DD-PBE0 on HSE06 geometries gives a complex of a H interstitial defect and F substituting for O in theta-alumina (No. 12) (+1 charge state, spin-1/2, at the O site with 3 Al neighbors at an average distance of 1.83 Å, near-C1 symmetry) (remark: this charge is never the stable one) a total net spin on aluminum atoms of 0.08 electrons, a total net spin on fluorine atoms of 0.03 electrons, a total net spin on hydrogen atoms of 0.51 electrons and a total net spin on oxygen atoms of 0.38 electrons.